Compound; Space group; Theory; Remark; Result
Ga4SiGeSe2; I-4; PET-MAD-S 1.6+D3(BJ) (machine-learned potential); -; "shear modulus (Hill average) 32.12 GPa; Young's modulus (Hill average) 81.96 GPa; highest zone-centre vibration of the computed cell 404.8 cm⁻¹; Poisson's ratio (Hill average) 0.276; longitudinal speed of sound in a polycrystal 4.633 km/s; transverse speed of sound in a polycrystal 2.578 km/s"
ordered In₀.₇₅Al₀.₂₅As₀.₅Sb₀.₂₅P₀.₂₅; #8; DFT (PBEsol); -; "shear modulus (Hill average) 27.75 GPa; Young's modulus (Hill average) 71.70 GPa; highest zone-centre vibration of the computed cell 362.2 cm⁻¹; energy of mixing from In3AlAs2Sb2 and In3AlAs2P2 in the Cmm2 structure 14.78 meV/atom; Poisson's ratio (Hill average) 0.292; Vickers hardness (empirical estimate) 4.190 GPa"
indium fluoride InF₃; #167; DFT (PBEsol); -; "shear modulus (Hill average) 20.43 GPa; Young's modulus (Hill average) 43.28 GPa; elastic constant C11 37.25 GPa; elastic constant C12 -11.49 GPa; elastic constant C13 18.19 GPa; elastic constant C33 61.01 GPa"
RhPd₃Zn₄ intermetallic; #123; PET-OMat-S (machine-learned potential); -; "shear modulus (Hill average) 50.35 GPa; Young's modulus (Hill average) 135.5 GPa; elastic constant C11 238.1 GPa; elastic constant C12 70.74 GPa; elastic constant C13 130.7 GPa; elastic constant C33 175.2 GPa"
CuAg intermetallic; #227; DFT (PBEsol); -; "shear modulus (Hill average) 48.02 GPa; Young's modulus (Hill average) 128.9 GPa; elastic constant C11 170.8 GPa; elastic constant C12 119.4 GPa; elastic constant C44 72.88 GPa; Poisson's ratio (Hill average) 0.343"
ordered Al₀.₂₅In₀.₇₅N; #215; r2SCAN meta-GGA; -; "shear modulus (Hill average) 68.74 GPa; Young's modulus (Hill average) 179.8 GPa; highest zone-centre vibration of the computed cell 647.9 cm⁻¹; energy of mixing from AlN and InN in the F-43m structure 38.42 meV/atom; Poisson's ratio (Hill average) 0.308; Vickers hardness (empirical estimate) 10.38 GPa"
NiCo₂Pt intermetallic; #123; EAM (force field); -; "shear modulus (Hill average) 58.15 GPa; Young's modulus (Hill average) 158.9 GPa; elastic constant C11 235.1 GPa; elastic constant C12 176.3 GPa; elastic constant C13 178.6 GPa; elastic constant C33 241.4 GPa"
cesium rubidium chloride CsRb₂Cl₃; #164; PET-MAD-S 1.6 (machine-learned potential); -; "shear modulus (Hill average) 8.23 GPa; Young's modulus (Hill average) 20.99 GPa; elastic constant C11 26.03 GPa; elastic constant C12 8.13 GPa; elastic constant C13 12.40 GPa; elastic constant C33 22.32 GPa"
Mo₃Cu₂Al intermetallic; #123; PET-OMat-S (machine-learned potential); -; "shear modulus (Hill average) 45.78 GPa; Young's modulus (Hill average) 127.2 GPa; elastic constant C11 314.1 GPa; elastic constant C12 122.8 GPa; elastic constant C13 146.1 GPa; elastic constant C33 264.2 GPa"
ordered SrZr₀.₅Ti₀.₅O₃; #12; DFT (PBEsol); -; "shear modulus (Hill average) 65.05 GPa; Young's modulus (Hill average) 173.1 GPa; Poisson's ratio (Hill average) 0.330; longitudinal speed of sound in a polycrystal 6.924 km/s; transverse speed of sound in a polycrystal 3.485 km/s"
ordered Sn₀.₂₅Ge₀.₂₅Si₀.₅O₂; #65; PET-OMat-S (machine-learned potential); -; "shear modulus (Hill average) 134.9 GPa; Young's modulus (Hill average) 337.1 GPa; Poisson's ratio (Hill average) 0.249; longitudinal speed of sound in a polycrystal 8.613 km/s; transverse speed of sound in a polycrystal 4.976 km/s; elastic Debye temperature 775.5 K"
TiRuAl2; F-43m; PET-OMat-S (machine-learned potential); -; "shear modulus (Hill average) 55.97 GPa; Young's modulus (Hill average) 150.6 GPa; elastic constant C11 185.9 GPa; elastic constant C12 149.8 GPa; elastic constant C44 113.7 GPa; Poisson's ratio (Hill average) 0.345"
InGaAlSb3; Pmm2; DFT (PBEsol); -; "shear modulus (Hill average) 26.37 GPa; Young's modulus (Hill average) 67.13 GPa; Poisson's ratio (Hill average) 0.273; Vickers hardness (empirical estimate) 3.982 GPa; longitudinal speed of sound in a polycrystal 4.026 km/s"
ScAgCuMg intermetallic; #216; SevenNet-l3i5 (machine-learned potential); -; "shear modulus (Hill average) 22.63 GPa; Young's modulus (Hill average) 61.55 GPa; elastic constant C11 92.68 GPa; elastic constant C12 63.47 GPa; elastic constant C44 30.36 GPa; Poisson's ratio (Hill average) 0.360"
ordered CdBr₀.₂₅Cl₁.₇₅; #6; PET-OMAD-S+D3(BJ) (machine-learned potential); -; "shear modulus (Hill average) 11.86 GPa; Young's modulus (Hill average) 30.72 GPa; highest zone-centre vibration of the computed cell 239.2 cm⁻¹; energy of mixing from CdBr2 and CdCl2 in the R-3m structure 1.563 meV/atom; Poisson's ratio (Hill average) 0.295"
ordered Cd₀.₆Hg₀.₄Se₀.₂Te₀.₈; #160; DFT (PBEsol); -; "shear modulus (Hill average) 13.97 GPa; Young's modulus (Hill average) 37.83 GPa; elastic constant C11 66.01 GPa; elastic constant C12 34.04 GPa; elastic constant C13 29.47 GPa; elastic constant C33 69.35 GPa"
SrCo₂Ga₂ intermetallic; #139; SevenNet-0 (machine-learned potential); -; "shear modulus (Hill average) 23.79 GPa; Young's modulus (Hill average) 64.58 GPa; elastic constant C11 109.0 GPa; elastic constant C12 48.31 GPa; elastic constant C13 64.44 GPa; elastic constant C33 108.1 GPa"
Zn₇Se₂Te₅; #160; PET-MAD-S 1.6 (machine-learned potential); -; "shear modulus (Hill average) 25.14 GPa; Young's modulus (Hill average) 64.56 GPa; elastic constant C11 87.69 GPa; elastic constant C12 32.17 GPa; elastic constant C13 28.33 GPa; elastic constant C33 95.88 GPa"
Cu₂In₄SbPS₄; #21; DFT (PBEsol); -; "shear modulus (Hill average) 23.71 GPa; Young's modulus (Hill average) 63.46 GPa; Poisson's ratio (Hill average) 0.339; longitudinal speed of sound in a polycrystal 4.366 km/s; transverse speed of sound in a polycrystal 2.157 km/s; elastic Debye temperature 251.5 K"
RbLi₂Bi intermetallic; #166; WC; -; "shear modulus (Hill average) 11.50 GPa; Young's modulus (Hill average) 27.45 GPa; elastic constant C11 54.45 GPa; elastic constant C12 8.09 GPa; elastic constant C13 1.17 GPa"
cobalt vanadium oxide Co₃V₂O₈; #2; CHGNet 0.3.0 (machine-learned potential); -; "shear modulus (Hill average) 15.76 GPa; Young's modulus (Hill average) 42.50 GPa; Poisson's ratio (Hill average) 0.348; longitudinal speed of sound in a polycrystal 4.100 km/s; transverse speed of sound in a polycrystal 1.980 km/s; elastic Debye temperature 282.4 K"
SrCaSi; P42/mmc; PET-OMat-S (machine-learned potential); -; "shear modulus (Hill average) 19.29 GPa; Young's modulus (Hill average) 48.22 GPa; elastic constant C11 58.53 GPa; elastic constant C12 27.50 GPa; elastic constant C13 10.96 GPa; elastic constant C33 73.46 GPa"
KGaPo₂; #140; PET-MAD-S 1.6 (machine-learned potential); -; "shear modulus (Hill average) 13.39 GPa; Young's modulus (Hill average) 33.23 GPa; elastic constant C11 34.81 GPa; elastic constant C12 14.00 GPa; elastic constant C13 9.93 GPa; elastic constant C33 58.43 GPa"
LaSi₂Ge₃; #44; PET-OMAD-S (machine-learned potential); -; "shear modulus (Hill average) 47.80 GPa; Young's modulus (Hill average) 118.8 GPa; highest zone-centre vibration of the computed cell 301.7 cm⁻¹; energy of mixing from LaGe5 and LaSi5 in the Immm structure 2.831 meV/atom; Poisson's ratio (Hill average) 0.242; longitudinal speed of sound in a polycrystal 4.879 km/s"
Sc4O2SbTe; P-6m2; SevenNet-0 (machine-learned potential); -; "shear modulus (Hill average) 32.12 GPa; Young's modulus (Hill average) 86.52 GPa; elastic constant C11 107.5 GPa; elastic constant C12 66.93 GPa; elastic constant C13 87.36 GPa; elastic constant C33 208.8 GPa"
KNaOsO4; I-4; DFT (PBEsol); -; "shear modulus (Hill average) 6.54 GPa; Young's modulus (Hill average) 17.47 GPa; elastic constant C11 34.53 GPa; elastic constant C12 9.02 GPa; elastic constant C13 11.83 GPa"
Pt₃Pd₃Ge₂Si; #38; MACE-MPA-0 (machine-learned potential); -; "shear modulus (Hill average) 44.73 GPa; Young's modulus (Hill average) 124.4 GPa; Poisson's ratio (Hill average) 0.390; longitudinal speed of sound in a polycrystal 4.355 km/s; transverse speed of sound in a polycrystal 1.849 km/s; elastic Debye temperature 251.2 K"
zirconium palladium boride ZrPd₃B; #221; MACE-MPA-0 (machine-learned potential); -; "shear modulus (Hill average) 17.79 GPa; Young's modulus (Hill average) 51.60 GPa; elastic constant C11 262.8 GPa; elastic constant C12 128.8 GPa; elastic constant C44 3.99 GPa; Poisson's ratio (Hill average) 0.450"
CuGaCl4; I-4; MACE-MPA-0 (machine-learned potential); doubtful: it relaxed to a cell whose proportions differ from the given one's by over 8%; "shear modulus (Hill average) 4.68 GPa; Young's modulus (Hill average) 11.42 GPa; elastic constant C11 11.72 GPa; elastic constant C12 0.78 GPa; elastic constant C13 6.48 GPa; elastic constant C33 14.98 GPa"
ordered Zr₀.₅Hf₀.₅N; #59; PET-MAD-S 1.6 (machine-learned potential); -; "shear modulus (Hill average) 131.7 GPa; Young's modulus (Hill average) 328.1 GPa; Poisson's ratio (Hill average) 0.246; longitudinal speed of sound in a polycrystal 6.136 km/s; transverse speed of sound in a polycrystal 3.562 km/s; elastic Debye temperature 515.3 K"
Lu2InSn3O6; C2/m; MACE-MPA-0 (machine-learned potential); -; "shear modulus (Hill average) 39.09 GPa; Young's modulus (Hill average) 103.4 GPa; Poisson's ratio (Hill average) 0.323; longitudinal speed of sound in a polycrystal 4.425 km/s; transverse speed of sound in a polycrystal 2.264 km/s; elastic Debye temperature 295.8 K"
VSiO2; R-3m; SevenNet-l3i5 (machine-learned potential); -; "shear modulus (Hill average) 150.4 GPa; Young's modulus (Hill average) 393.4 GPa; elastic constant C11 409.1 GPa; elastic constant C12 208.8 GPa; elastic constant C13 109.3 GPa; elastic constant C33 1870 GPa"